Calculated properties

| compound | space group | method | E$_f$ [eV/atom] |
|---|---|---|---|
| SrSnGe | No. 187 | PET-OMat-S (machine-learned potential) | -0.42 |